| compound | symmetry | method | remark | result | experiment |
|---|---|---|---|---|---|
| Cu | Fm-3m | PBE | doubtful | elastic constant C11 174.5 GPa; VRH Poisson's ratio 0.338; longitudinal wave speed c_L in a polycrystal 4.847 km/s | C11 168.4 GPa (cubic, single crystal, 298 K), Poisson's ratio 0.34 (isotropic), longitudinal speed of sound 4.76 km/s (293 K, ultrasonic) |
| CuSbOSe | R3m | SevenNet-0 (machine-learned potential) | - | elastic constant C11 76.80 GPa; elastic constant C12 84.54 GPa; elastic constant C13 31.12 GPa; elastic constant C33 98.59 GPa; elastic constant C44 -37.58 GPa | - |